Simulation summary

amorphous Si3N4 with 4.3 NH2 and 4.3 NH per nm², MoCl5 adsorbed on a full inhibitor layer of hexafluoroacetylacetone (enol) (bound by Hhfac + NH2* → C5HO2F6* + NH3; 1.7 per nm²), 1.16 nm² cell / HSE06-D3(BJ)//r²SCAN+rVV10 (remark: not checked against measurements; its electronic state is in doubt; one patch of a glass that a learned potential made; the slab has a lower form) / adsorption energy for molecular (undissociated) adsorption, negative if favorable: -0.51 eV
single gas-phase pair of neutral Li and Pb atoms, lowest potential curve found, separated-atom asymptote set to zero / scalar-relativistic LDA (remark: not checked against measurements; lacks spin-orbit coupling, which matters here) / two-body interaction energy at 2.2 Å separation: -1.310 eV